First-principles data

| crystal | space group | system | theory | density of states N(E) averaged over approximately EF ± 0.2 eV [states/eV per atom] | E_strain [meV/atom] | mean in-plane stress σ∥ (positive = tensile) [GPa] |
|---|---|---|---|---|---|---|
| orthorhombic NbWMoSi₆ | Fmm2, #42 | (001) in-plane biaxial strain of +1.2% | DFT-PBE | 0.300 | 6.005 | 5.740 |